First-principles data

Q: What does LDA give for MnSnBi (Fmmm) (-0.75% biaxial strain in the (010) plane)?
A: The DOS near E$_F$ (about ±0.2 eV) is 0.603 states/eV per atom, the electron spin polarization in an energy window around E$_F$ is -12.94 %, the maximum site-projected spin moment is 3.296 Bohr magnetons, the total energy per atom referenced to zero strain is 0.981 meV per atom and the half-trace of the in-plane stress tensor (compression negative) is -0.951 GPa.

Q: What does rVV10 give for 1T-platinum diselenide (+2.25% shear strain between [1-100] and [0001])?
A: The DOS near E$_F$ (about ±0.2 eV) is 0.237 states/eV per atom, the total energy per atom referenced to zero strain is 0.971 meV per atom and the shear stress τ is 0.617 GPa.

Task: estimate the PBEsol result for an isolated sheet of Ni$_3$VTe$_8$ (+2.25% biaxial strain in its plane).
Answer: DOS near E$_F$ (about ±0.2 eV) 0.643 states/eV per atom, electron spin polarization in an energy window around E$_F$ 25.90 %, maximum site-projected spin moment 1.307 Bohr magnetons, total energy per atom referenced to zero strain 2.508 meV per atom and mean normal membrane stress (tension positive) 0.636 N/m

Q: What does r2SCAN give for trigonal NiPdRuSi$_6$ (P3m1)?
A: The DOS near E$_F$ (about ±0.2 eV) is 0.225 states/eV per atom.

Task: estimate the PBE result for CoPdNi2Ge4 (Pm) (+1.5% uniaxial strain along [100]).
Answer: DOS near E$_F$ (about ±0.2 eV) 0.312 states/eV per atom

Task: estimate the PBEsol result for monoclinic GaAgTeSe (Pm).
Answer: DOS near E$_F$ (about ±0.2 eV) 0.383 states/eV per atom

Task: estimate the PW91 result for gold.
Answer: DOS near E$_F$ (about ±0.2 eV) 0.293 states/eV per atom and average band velocity magnitude at E$_F$ 13.27 10⁵ m/s

Q: What does PBE give for Hf2NbTa2C5 (Imm2) (+0.75% shear strain between [100] and [001]) (remark: doubtful: the k-mesh, or the interpolation on it, may be too coarse)?
A: The DOS near E$_F$ (about ±0.2 eV) is 0.310 states/eV per atom.

Task: estimate the PBEsol result for cubic IrSrBa$_2$O$_6$ (Fm-3m) (-3% uniaxial strain along [001]) (remark: not the ground state; doubtful).
Answer: DOS near E$_F$ (about ±0.2 eV) 0.365 states/eV per atom, maximum site-projected spin moment 1.321 Bohr magnetons and total energy per atom referenced to zero strain 0.675 meV per atom

Q: What does PBEsol give for rhombohedral Si$_2$GeSn (R3m) (-2.4% biaxial strain in the (0001) plane)?
A: The DOS near E$_F$ (about ±0.2 eV) is 0.137 states/eV per atom, the total energy per atom referenced to zero strain is 13.54 meV per atom and the half-trace of the in-plane stress tensor (compression negative) is -3.648 GPa.

Q: What does PBE+rVV10L give for NbH5 (I4/m)?
A: The DOS near E$_F$ (about ±0.2 eV) is 0.303 states/eV per atom.

Experiment gives Fe4N (Pm-3m) an ordered moment of 2.98 μB (E2_1 cubic, for Fe, 1a site).
Q: What does LDA give for cubic tetrairon nitride (Pm-3m)?
A: The DOS near E$_F$ (about ±0.2 eV) is 1.139 states/eV per atom, the electron spin polarization in an energy window around E$_F$ is -30.89 % and the maximum site-projected spin moment is 2.651 Bohr magnetons.

Q: What does vdW-DF-cx give for trigonal Ga$_3$InN$_3$Sb (P3m1)?
A: The DOS near E$_F$ (about ±0.2 eV) is 0.149 states/eV per atom.

Q: What does PBE give for B2 ZrNi?
A: The DOS near E$_F$ (about ±0.2 eV) is 1.171 states/eV per atom and the average band velocity magnitude at E$_F$ is 4.247 10⁵ m/s.

As measured, CdSnAs2 (I-42d) has a Young's modulus of 75 GPa.
Task: estimate the LDA result for rhombohedral cadmium tin arsenide (R-3m).
Answer: DOS near E$_F$ (about ±0.2 eV) 0.537 states/eV per atom, average band velocity magnitude at E$_F$ 8.076 10⁵ m/s, G$_H$ 31.72 GPa, Hill-averaged Young's modulus 83.62 GPa, ΔE relative to I-42d 99.46 meV per atom and ν$_H$ 0.318

Task: estimate the PBE result for LaPd2Ge2 (I4/mmm).
Answer: DOS near E$_F$ (about ±0.2 eV) 0.568 states/eV per atom

Q: What does PBE give for SiPb (P63mc) (on the lattice of SiIn)?
A: The DOS near E$_F$ (about ±0.2 eV) is 0.276 states/eV per atom and the average band velocity magnitude at E$_F$ is 4.979 10⁵ m/s.

Task: estimate the LDA result for trigonal WTaS$_3$Te (P3m1).
Answer: DOS near E$_F$ (about ±0.2 eV) 0.418 states/eV per atom

In the lab, unstrained GaMnCo2 (L21, Fm-3m) shows an ordered moment of 3 μB (for Mn).
Q: What does PBE give for Heusler GaMnCo$_2$ (+1.5% uniaxial strain along [110], other dimensions held)?
A: The DOS near E$_F$ (about ±0.2 eV) is 0.610 states/eV per atom, the average band velocity magnitude at E$_F$ is 1.916 10⁵ m/s, the electron spin polarization in an energy window around E$_F$ is 64.49 %, the maximum site-projected spin moment is 2.771 Bohr magnetons, the total energy per atom referenced to zero strain is 2.714 meV per atom and the longitudinal stress in uniaxial tension (+) or compression (−) is 4.925 GPa.

Task: estimate the revTPSS result for PdCr2RuP4 (P-3m1) (+2.4% biaxial strain in the (0001) plane).
Answer: DOS near E$_F$ (about ±0.2 eV) 0.548 states/eV per atom

Task: estimate the RPBE result for cubic titanium disulfide (Fm-3m) (remark: doubtful).
Answer: DOS near E$_F$ (about ±0.2 eV) 0.913 states/eV per atom

Q: What does PBE give for half-Heusler SnAuMg?
A: The DOS near E$_F$ (about ±0.2 eV) is 0.349 states/eV per atom, the average band velocity magnitude at E$_F$ is 9.867 10⁵ m/s, the G$_H$ is 26.84 GPa, the Hill-averaged Young's modulus is 71.08 GPa, the elastic constant C$_{11}$ is 96.35 GPa and the elastic constant C$_{12}$ is 52.88 GPa.

Task: estimate the optB86b-vdW result for PtCoOSe (R3m) (remark: doubtful).
Answer: DOS near E$_F$ (about ±0.2 eV) 0.485 states/eV per atom

Task: estimate the PBE+D3(BJ) result for 1T-tantalum disulfide (P-3m1) (+0.5% uniaxial strain along [1-100]).
Answer: DOS near E$_F$ (about ±0.2 eV) 0.473 states/eV per atom, average band velocity magnitude at E$_F$ 5.526 10⁵ m/s, total energy per atom referenced to zero strain 0.272 meV per atom and longitudinal stress in uniaxial tension (+) or compression (−) 0.845 GPa

Task: estimate the PBE result for SrCaRuO4 (I4mm).
Answer: DOS near E$_F$ (about ±0.2 eV) 0.461 states/eV per atom

Task: estimate the revPBE result for PdNiGe2 (Pmn21).
Answer: DOS near E$_F$ (about ±0.2 eV) 0.266 states/eV per atom

Task: estimate the RPBE result for tetragonal MnHfSr$_2$O$_6$ (P4/mmm) (+1.2% biaxial strain in the (001) plane) (remark: not the ground state; doubtful).
Answer: DOS near E$_F$ (about ±0.2 eV) 0.178 states/eV per atom and electron spin polarization in an energy window around E$_F$ 77.80 %

Q: What does rSCAN give for monoclinic Pt$_2$NbSe$_4$Te$_2$ (C2/m)?
A: The DOS near E$_F$ (about ±0.2 eV) is 0.735 states/eV per atom.

Q: What does WC give for antiperovskite InSc$_3$B (at 6 GPa)?
A: The DOS near E$_F$ (about ±0.2 eV) is 1.071 states/eV per atom.

Task: estimate the LDA (VWN) result for hexagonal PbGe (P6$_3$mc).
Answer: DOS near E$_F$ (about ±0.2 eV) 0.174 states/eV per atom and average band velocity magnitude at E$_F$ 4.232 10⁵ m/s

Q: What does PBE give for orthorhombic titanium monosilicide (Cmmm) (+2.25% biaxial strain in the (001) plane)?
A: The DOS near E$_F$ (about ±0.2 eV) is 0.600 states/eV per atom, the total energy per atom referenced to zero strain is 8.924 meV per atom and the half-trace of the in-plane stress tensor (compression negative) is 4.093 GPa.

Q: What does PBEsol give for monoclinic Ti$_2$WHfSi$_4$ (Pm) (+1.6% uniaxial strain along [100], other dimensions held)?
A: The DOS near E$_F$ (about ±0.2 eV) is 0.559 states/eV per atom, the total energy per atom referenced to zero strain is 3.562 meV per atom and the longitudinal stress in uniaxial tension (+) or compression (−) is 5.123 GPa.